DFT results

We ran DD-PBE0 on HSE06 geometries on substitutional iron on the aluminum site in AlN (charge -1, spin 2, about Cs symmetry, nucleus: N with 3 Al at 1.84 to 1.85 Å and 1 Fe at 2.04 Å, 2.04 Å from the atom with the most spin, mean of 2 alike) and found that its isotropic hyperfine parameter A_iso of ¹⁴N is 1.80 MHz, its nitrogen-14 anisotropic hyperfine parameter (A∥ − a)/2 is 0.45 MHz, its ¹⁴N nuclear quadrupole coupling constant is -0.10 MHz and its Voronoi spin population of the atom is 0.062 electrons.